Crystal, Space group, Theory, Remark, Mixing energy relative to Sc3In2N5 and Sc3Al2N5 in the C2/m structure [meV atom⁻¹]
ordered Sc0.6Al0.2In0.2N, Cm, GGA-PBE, doubtful: it includes the strain energy of another functional's geometry, 27.92